Computed values

| formula | space group | case | method | result | lab value |
|---|---|---|---|---|---|
| La2Sn2O7 pyrochlore | - | under uniaxial strain of -1.5% in the [110] direction | GW (G0W0 from r2SCAN) | calculated band gap 4.70 eV | unstrained La2Sn2O7 (cubic, Fd-3m): optical gap 3.93 eV (hydrothermal powder, 13 nm crystallites, from absorption edge, UV-vis diffuse reflectance) |
| Zn3TlInSe6 | R3 | - | TASK | calculated band gap 1.32 eV | - |
| Mg2Pb3Se3S2 | Imm2 | +0.75% uniaxial strain along [100] | DFT-r2SCAN | cell volume per atom 25.1 Å³ per atom | - |
| L12 ZrPt3 | Pm-3m | - | DFT-HSE06 | calculated band gap 0.00 eV | - |